Calculated properties

InGaZnO4 in the amorphous phase, O atom (neighbours Ga at 1.85 Å (which has 3 O), In at 2.07 Å (6 O), In at 2.08 Å (5 O); 2.69 Å from the defect) at an O vacancy holding one H (charge +1; as H on metal; the missing O was bonded to 2 Ga and 1 Zn; nearest metals Ga at 1.8 Å, Zn at 2.0 Å, Ga at 2.8 Å, In at 2.9 Å and In at 3.4 Å)
functional: HSE06 on r2SCAN geometries
remark: such values missed their lab check; a learned potential made the glass; includes a lasting rearrangement of the glass
C_Q (e²qQ/h) of ¹⁷O: 5.25 MHz
EFG asymmetry parameter η: 0.21